First-principles data

r2SCAN+D3(BJ) predicts that Ca2TaNbO7 (Cm) has a ⟨ε_∞⟩ of 3.299 and an orientationally averaged refractive index in the long-wavelength limit of 1.816.

DFT (r2SCAN) predicts that GaAlB2N4 (Amm2) (-1.6% biaxial strain in the (001) plane) has a largest Al–ligand distance in the first coordination shell of 1.841 angstrom and a strain perpendicular to the (001) plane of 1.039 %.

hybrid DFT (HSE06) gives PtCd2In (P4/mmm, No. 123) a density of states N(E) averaged over approximately E_F ± 0.2 eV of 0.237 states/eV per atom and a mean carrier speed at the Fermi energy of 13.06 10⁵ m/s.

r2SCAN+SOC predicts that HfV2InC (P4/mmm) has a computed bandgap of 0.00 eV.

vdW-DF2 gives SrSn4Se2S3 (Immm, No. 71) (remark: doubtful) an effective mass of electrons of 0.23 m_e.

DFT (PBEsol) predicts that AcZn2PAs2N2 (Fmm2, No. 42) has a density of states N(E) averaged over approximately E_F ± 0.4 eV of 0.130 states/eV per atom.

hybrid DFT (HSE06) gives CdHg3Se3Te (R3m) a heat of formation of -0.39 eV/atom.

DFT (PBEsol) predicts that ScGaN2 (Pmn21) has a wavenumber of the lowest-lying optical phonon at the Brillouin zone centre (negative if imaginary) of 131.3 cm⁻¹, a direction-averaged lattice contribution to the thermal conductivity at 300 K of 46.44 W/(m·K) and an isotropic average of the lattice thermal conductivity tensor at 300 K in the absence of isotopic disorder of 47.84 W/(m·K).

DFT (PBEsol) gives Zr2AuZn (P4mm, No. 99) a density of states N(E) averaged over approximately E_F ± 0.2 eV of 0.404 states/eV per atom, a mean carrier speed at the Fermi energy of 4.853 10⁵ m/s, a Hill shear modulus of 43.03 GPa, an E_VRH of 116.1 GPa, an elastic stiffness constant C11 of 159.5 GPa and an elastic stiffness constant C12 of 109.7 GPa.

hybrid DFT (HSE06) gives Ca2MgPd2 (Immm) a density of states N(E) averaged over approximately E_F ± 0.2 eV of 0.349 states/eV per atom.

DFT (r2SCAN) gives AgTaNb2W4 (C2/m, No. 12) a cell volume per atom of 16.7 A^3/atom.

DFT (r2SCAN) gives CsKSn2O3 (C2, No. 5) a unit cell dimension a of 12.37 angstrom, a b-axis lattice constant of 8.769 angstrom, a c-axis length of 8.738 angstrom, a density of 4.515 g cm⁻³, a mean nearest-neighbour distance of 2.329 angstrom and a cell angle beta (conventional cell) of 134.8 degrees.